Computed values

PBE predicts that W2Mo5N7 in P-6m2 (-2.25% biaxial strain parallel to (0001)) has a volume per atom of 10 A^3/atom. r2SCAN predicts that CdSiAs2 in I-42d (fixed ZnSiAs2 cell) has a calculated band gap Eg of 1.6 eV. As measured, unstrained CdSiAs2 (chalcopyrite, I-42d) has a band gap of 1.6 eV (298 K). PBE predicts that Ti3W3Al2C4 in P3m1 has a formation energy per atom of -0.5 eV atom⁻¹. HSE06@PBE gives K2PtC2 in P-3m1 (+3% strain applied along the [11-20] axis) a calculated minimum vertical band gap of 1.694 eV.